amorphous In-Ga oxide (In:Ga = 1:1), O atom (bonded to 1 In and 2 Ga; 3.41 Å from the defect) at an O vacancy with one H 2.1 Å away (charge -1; as H on metal; the missing O was bonded to 1 In and 2 Ga; the metals nearest to the vacant site are Ga at 1.4 Å, In at 1.7 Å, Ga at 2.5 Å, Ga at 3.4 Å and Ga at 3.4 Å) by r2SCAN meta-GGA (remark: such values missed their lab check; a learned potential made the glass; the structure isn't a minimum in HSE06; metals trap two of the electrons, and in HSE06 such forms are almost never as stable as charge +1) -> C_Q (e²qQ/h) of ¹⁷O 2.95 MHz, ηQ 0.56
*AlH(CH3)2 decomposition to *AlH(CH3) + *CH3 over the Al-terminated (110) facet of Al3Ta already covered by 5.7 I adatoms per nm², 1.4 nm² cell by rev-vdW-DF2 (remark: this method puts whole depositions too far uphill; an adsorbed state may be short-lived; the layer rearranges into a higher form than its reference, and a lower one may exist) -> reaction energy for separately adsorbed reactants and products 0.24 eV
anatase TiO2:Zn,Sb (1 Zn and 2 Sb at Ti sites, 16-formula-unit cell), lowest arrangement found, stress-free, space group C2, the ideal anatase cell's axes a ≤ b by DFT-LDA (remark: not checked against measurements; includes local shifts around the defects) -> mean polar displacement Δ_Ti along a 0.010 angstrom, site-averaged Ti polar displacement δb 0.010 angstrom, mean Ti polar displacement ⟨uc⟩ 0.000 angstrom, ionic dipole moment per unit volume from formal charges 1.7 μC cm⁻²
clean Ru(0001), surface Ru atom (bonded to 9 Ru, and to Zn of the adsorbate; 0.1 Å above the adsorbate-free surface's top heavy atom; one of 2 alike) beside intact adsorbed ZnMe2, coverage 0.99 per nm² by r2SCAN+rVV10 (remark: at best metastable, as a reacted form is lower) -> minimum Ru–Ru bond length 2.60 angstrom, largest bond length d(Ru–Ru) 2.84 angstrom, d(Ru–Zn_ads) 2.51 angstrom
amorphous In-Ga-Zn oxide (In:Ga:Zn = 1:1:2), O atom (bonded to 3 In and 1 Zn at 2.09 to 2.15 Å), defect-free, quenched sample 8 by r2SCAN with semicore states (remark: such values missed their lab check; a learned potential made the glass) -> C_Q (e²qQ/h) of ¹⁷O 2.72 MHz
clean a-Al2O3, reaction AlCl3(CO)* + 3 H* (on O) → Al vacancy holding 3 H + AlCl3(CO)(g) at a top Al atom (originally bonded to 3 O), 1.11 nm² cell by r2SCAN+rVV10 (remark: not checked against measurements; a state may be metastable; one patch of a glass that a learned potential made) -> etch product desorption energy 2.85 eV
Cl loss from Si2Cl6* to give SiCl2SiCl3* and Cl* on the Si-terminated (111) facet of CoSi2 already carrying 5.4 Co adatoms per nm², 1.12 nm² cell by r2SCAN+rVV10//rev-vdW-DF2 (remark: the same calculation in rev-vdW-DF2 missed its lab check on clean surfaces' barriers; may include the slab's own magnetism; the saddle is mainly another motion than the bond's breaking; it binds differently on the clean surface) -> transition-state energy relative to that on the clean surface, both referenced to the gas phase -1.34 eV
bond cleavage in adsorbed SiCl3 yielding SiCl2* + Cl* on the Mo/Si termination of tetragonal MoSi2(110) by harmonic transition-state theory on rev-vdW-DF2 (remark: this method missed its lab check on barriers) -> log10 kb (s⁻¹ per site, unit coverages) at 300 °C 10.6
AlN(0001) with its top Al layer fully capped by OH and H2O in a 3:1 ratio, surface O atom (bonded to Al, and to Si of the adsorbate; 0.1 Å above the adsorbate-free surface's top heavy atom) beside intact adsorbed SiCl4, coverage 1.00 per nm² by r2SCAN+rVV10 (remark: the slab has an unscreened polarization field; the surface is metastable, as it has a lower form; partly dissociated, with a bond stretched by over 18%; a bond of the surface opens) -> d(O–Al) 1.77 angstrom, d(O–Si_ads) 1.61 angstrom
Y,H-codoped t-ZrO2 (P42/nmc) with 3.12% Y on the cation sublattice and 1.56% H on the anion sublattice, stress-free, one quasi-random Zr31YO63H cell by r2SCAN+rVV10 -> mean Z* of Y 3.91 e, mean Z* of Zr 5.44 e, mean Z* of O -2.72 e, mean Z* of H -0.96 e
ZrSSe-on-HfSe2 bilayer with the ZrSSe layer ordered Se-Zr-S upward, in the intermediate stacking midway between AbC AbC and AbC BcA, sites lettered from the bottom, anions in capitals, strained to a common lattice by r2SCAN+rVV10 (remark: not checked against measurements) -> stacking energy relative to AbC AbC 26.70 meV per unit cell, vertical distance between the nearest atomic planes of adjacent layers 3.269 angstrom, electrostatic potential jump from the vacuum below to the vacuum above 45.5 mV
bare m-HfO2(001) surface, etch step PF3(g) → F (on 2 Hf) + PF2 (on 1 Hf and 1 O), with the surface's Hf-O parted (PF3 breaking its P-F bond), 1.06 nm² cell by RPBE//r2SCAN+rVV10 (remark: not checked against measurements; the surface is metastable, as it has a lower form) -> activation energy from the adsorbed state 0.15 eV, apparent activation barrier relative to the separated reactants 0.30 eV, activation energy of the reverse reaction 2.19 eV, overall barrier (largest rise from any state to a later one) 0.30 eV
BN (F-43m), C on B's site next to interstitial H, charge -1, spin 1/2, about Cs symmetry, nucleus: H with 1 C at 1.03 Å, part of the defect, 1.03 Å from the atom with the most spin by HSE06 hybrid DFT (remark: this charge is never the stable one) -> smallest-magnitude principal value of the ¹H hyperfine tensor -24.7 MHz, ¹H principal hyperfine coupling constant (intermediate in magnitude) 28.2 MHz, largest-magnitude principal value of the ¹H hyperfine tensor -32.6 MHz
glassy Al2SiO5, one Ne atom, at one cell's bottleneck, in a ring of 4 Al, 2 Si and 6 O atoms, centred 1.43 Å from the nearest atom of the undisturbed glass, closest contact Ne to O 2.23 Å by r2SCAN+rVV10 (remark: not checked against measurements; a learned potential made the glass; counted from a lower form of the glass) -> diffusion barrier (highest point on the lowest-barrier path through the glass, relative to the lowest-energy site) 1.86 eV
amorphous 2:3:1 indium-gallium-zinc oxide, Zn atom (with a share of the trapped electrons; neighbours O at 1.95, 1.96 and 2.34 Å; nearest metal In at 2.53 Å; 0.93 Å from the defect) at an O vacancy with one H 2.9 Å away (charge -1; as H on metal; the missing O was bonded to 2 In and 2 Ga; the metals nearest to the vacant site are Zn at 0.9 Å, In at 2.2 Å, In at 2.4 Å, Ga at 2.6 Å and Zn at 3.4 Å) by r2SCAN meta-GGA (remark: not checked against measurements; a learned potential made the glass; metals trap two of the electrons, and in HSE06 such forms are almost never as stable as charge +1; without the cell's charged background, about 0.2 eV higher per unit of positive charge; with the core hole its sign may differ) -> initial-state chemical shift of the Zn 1s binding energy from its mean in the defect-free film 1.09 eV, initial-state Zn 1s core-level binding energy shift relative to the same atom in the defect-free structure 0.94 eV
AlSb (F-43m), interstitial Li, in the growth that favours it most, with chemical potentials relative to the elements of -0.85 eV for Li by r2SCAN+rVV10 with HSE06 band edges + a hydrogenic model with r2SCAN's band mass (remark: a lower state may be missing; not checked against measurements) -> E_form at the VBM (q = 0) 1.35 eV
α-cristobalite SiO2(101) with 4.9 single silanols per nm², reaction Zn-O-H* + InMe3 → Zn-O-InMe2* + CH4 (next cycle's ligand exchange; following O-H* + ZnMe2 → O-ZnMe* + CH4 and then O-ZnMe* + H2O → O-Zn(OH)* + CH4; the grafted Zn is bonded to one O and one OH of the surface), 1.63 nm² cell by r2SCAN+rVV10 (remark: other bonds change too) -> In–O interatomic distance for the new bond in the product structure 2.19 angstrom
clean (100) surface of silicon with p(2×2) ordering of buckled dimers, C atom (bonded to 3 H and C; one of 4 alike) of intact adsorbed SiH2(NEt2)2, coverage 0.42 per nm² by r2SCAN on r2SCAN+rVV10 geometries (remark: partly dissociated, with a bond stretched by over 18%; at best metastable, as a reacted form is lower) -> ground-state Bader charge of C -0.04 e, Bader charge of C with the core hole (hole charge included) -1.11 e, Bader electrons gained by the adsorbate upon core-hole creation (overestimates the charge transfer) 0.25, highest minus lowest initial-state C 1s core-level shift (CLS) among like atoms 0.20 eV
Cl transfer to the surface (WOCl4* → WOCl3* + Cl*) on the Si-terminated (112) slab of tetragonal WSi2 with a preadsorbed W layer of 18.5 atoms nm⁻², 1.24 nm² cell by harmonic transition-state theory on rev-vdW-DF2 (remark: this method missed its lab check on clean surfaces' barriers; the layer is metastable; may be too fast, as any rise to the separated fragments isn't counted; further bonds break past the saddle) -> log10 of the fraction of gas-phase collisions with the surface that lead to reaction at 300 °C 0.0
β-Si3N4(0001) with 6.0 NH2 and 6.0 NH per nm², band of the symmetric N-H stretch of weakly hydrogen-bonded NH2 bonded to Hf and Si (2 modes per cell) at the reacting site after the step N-H* + N-Hf(NH2)3* → (N)2Hf(NH2)2* + NH3 (earlier: HfCl4 binds at N-H and loses Cl as HCl, then NH3 replaces the grafted group's Cl with NH2, releasing HCl (three times)), 1.5 nm² cell by r2SCAN+rVV10 (remark: such values missed their lab check in r2SCAN+rVV10; the product may have lower forms; rough for a hydrogen-bonded group) -> fundamental frequency in the Morse oscillator model 3265 1/cm
formation of Hhfac* and OH* from hfac* and H2O* on Ir(100), Hhfac: hexafluoroacetylacetone (enol), hfac: hexafluoroacetylacetonate by rev-vdW-DF2 (remark: not checked against measurements) -> reaction energy for separately adsorbed reactants and products -0.31 eV
gas-phase ligand exchange TiH(N(CH3)2)2Cl + SiH4 → TiH2(N(CH3)2)2 + SiH3Cl by transition-state theory with Eckart tunneling on r2SCAN-D4//ωB97X-D3(BJ) (remark: not checked against measurements; a lower saddle may exist; one step's saddle wasn't found in DFT) -> log10 of the high-pressure-limit rate constant (cm³ molecule⁻¹ s⁻¹) at 100 °C -30.3, log10 of the high-pressure-limit rate constant (cm³ molecule⁻¹ s⁻¹) at 200 °C -26.8, log10 of the high-pressure-limit rate constant (cm³ molecule⁻¹ s⁻¹) at 300 °C -24.6, log10 of the high-pressure-limit rate constant (cm³ molecule⁻¹ s⁻¹) at 400 °C -23.0
BBr2/Mo(111) adsorption system by optB88-vdW//rev-vdW-DF2 (remark: the same calculation in rev-vdW-DF2 missed its lab check; some starts fell apart, so it may be short-lived) -> formation energy relative to HBr(g), BH3(g) and H2(g) -3.49 eV
W(110), with half a layer of O in threefold hollows (2×1), S atom (in C2H5S; bonded to C, and to 3 W of the surface) of reacted EtSH (split into C2H5S (on W) and H (on W)), coverage 0.88 per nm² by PBEsol ΔSCF on r2SCAN+rVV10 geometries (remark: not checked against measurements; other products may be lower) -> core-level S 2p3/2 binding-energy shift (relative to S bonded to H and C in gaseous EtSH, after adding the adsorbate-free surface's work function) -1.45 eV
SiH3SiH2 adsorbed on Si-terminated TaSi2(10-12) precovered with 7.9 CH3 per nm², 1.53 nm² cell by optB88-vdW//rev-vdW-DF2 (remark: the same calculation in rev-vdW-DF2 missed its lab check on clean surfaces; the surface itself rearranges; the layer rearranges into a higher form than its reference, and a lower one may exist; an adsorbed state may be short-lived; the layer has a lower arrangement that the search missed) -> formation energy relative to SiH4(g) and H2(g) -0.56 eV
post-reaction complex for the gas-phase silyl transfer RhCl3 + Si2Cl6 → Rh(SiCl3)Cl2 + SiCl4, singlet by ωB97X-D3(BJ) (remark: a ground state's spin is unsure) -> entropy with respect to the infinitely separated reactants (298 K, 1 bar) -194.0 J/(mol K)
a-In-Zn-O (cation ratio In:Zn = 1:3), O atom (bonded to 1 In and 3 Zn; 3.63 Å from the defect) at an O vacancy holding one H (charge -1; as H on metal; the missing O was bonded to 2 In and 1 Zn; nearest metals Zn at 1.9 Å, In at 2.1 Å, In at 2.2 Å, Zn at 2.6 Å and Zn at 2.9 Å) by r2SCAN meta-GGA (remark: not checked against measurements; a learned potential made the glass; it may ionize in a larger cell; metals trap two of the electrons, and in HSE06 such forms are almost never as stable as charge +1; without the cell's charged background, about 0.2 eV higher per unit of positive charge; with the core hole its sign may differ) -> initial-state chemical shift of the O 1s binding energy from its mean in the defect-free film -0.08 eV, initial-state O 1s core-level binding energy shift relative to the same atom in the defect-free structure -0.06 eV
amorphous InGaZnO4 with 6.9 OH per nm², band of the bend of OH bonded to two Zn (one mode per cell) at the reacting site after the step O-H* + O-SiH3* → (O)2SiH2* + H2 (earlier: SiH3(NiPr2) binds at O-H and loses NiPr2 as HNiPr2), 1.2 nm² cell by r2SCAN+rVV10 (remark: one small patch, and a learned potential made the glass; the product may have lower forms) -> band composition (share of the assigned motion) 73 %
a-In-Ga-O (cation ratio In:Ga = 1:2), O atom (neighbours Ga at 1.89 Å (which has 6 O), In at 2.06 Å (5 O), In at 2.11 Å (5 O)), defect-free, quenched sample 3 by r2SCAN meta-GGA (remark: not checked against measurements; a learned potential made the glass) -> initial-state chemical shift of the O 1s binding energy from its mean in the defect-free film -0.40 eV
self-standing graphene sheet, one impact of a neutral 50 eV Ar atom, incident at 75° from the normal, on a line that passes 1.77 Å from C at the top and 1.39 Å from C at the top, slab at 0 K, depths below the host's highest atom, negative above it by r2SCAN molecular dynamics (remark: one trajectory, not a mean) -> change in potential energy ΔU at t = 0.8 fs -0.03 eV, change in potential energy ΔU at t = 5 fs -0.03 eV, change in potential energy ΔU at t = 9.2 fs 0.00 eV, change in potential energy ΔU at t = 13.4 fs 0.04 eV, change in potential energy ΔU at t = 17.6 fs 0.12 eV, change in potential energy ΔU at t = 21.8 fs 0.31 eV
reduction of [TiOF(OH)3]²⁻ by e⁻ and H⁺ to [TiF(OH)4]²⁻ in water by ωB97M-V/SMD//B3LYP-D4 with no outer waters (remark: this method missed its lab check; the method's mean absolute error on like measurements is 0.49 V) -> standard electrode potential relative to the standard hydrogen electrode (SHE) -0.62 V
a-In-Ga-O (cation ratio In:Ga = 3:1), O atom (bonded to 4 In at 2.12 to 2.29 Å), defect-free, quenched sample 7 by r2SCAN with semicore states (remark: such values missed their lab check; a learned potential made the glass) -> C_Q (e²qQ/h) of ¹⁷O -1.75 MHz